Simulation summary

Formula & Symmetry & Case & Theory & Result \\
\hline
HfZr$_2$CrN$_4$ & C2, no. 5 & lattice fixed to that of HfZr$_2$TiN$_4$ & HSE06 & near-Fermi-level density of states (DOS, window half-width ≈ 0.4 eV) 0.243 states/eV per atom; spin polarization around the Fermi energy -1.02 %; maximum spin magnetic moment on a single atom 2.947 μB \\
IrNi3Pt6Al2 & P3m1 & - & HSE06 & near-Fermi-level density of states (DOS, window half-width ≈ 0.4 eV) 0.629 states/eV per atom \\
Hf2TaWC4 & C2/m & - & LDA & mean atomic volume 11 A^3/atom \\
HfTaRu$_2$O$_8$ & C2/m, no. 12 & - & r2SCAN & mean atomic volume 11 A^3/atom \\